DFT results

When Cs$_3$HSe$_2$O$_8$ (C2/m, monoclinic) is calculated with r²SCAN (remark: has imaginary modes; without LO-TO splitting), the highest Γ-point phonon frequency is 1554 1/cm.

We ran r²SCAN on ZnO (zinc oxide) (P6$_3$mc, hexagonal) and found that its largest thickness-shear coupling k² is 9.9 %, its largest effective transverse piezoelectric coefficient of a clamped film is 1.01 C/m² and its highest piezoelectric harvester figure of merit is 11.7 GPa.

When Ba₄Mn₃O₁₂Y (#166) is calculated with r²SCAN+U (remark: without LO-TO splitting), the highest Γ-point phonon frequency is 750 1/cm.

We ran r²SCAN on BaSO$_3$ (Pm, monoclinic) and found that its Kurtz–Perry effective second-harmonic generation coefficient d$_{KP}$ is 0.89 pm/V, its largest second-harmonic generation d coefficient for all-parallel polarisations is 1.55 pm/V and its nonlinear optical Miller delta δ$_M$ is 0.122 pm/V.